{"compound": "Cu3PS2Se2", "space_group": "No. 5", "method": "r2SCAN", "calculated min. direct gap [eV]": 0.792}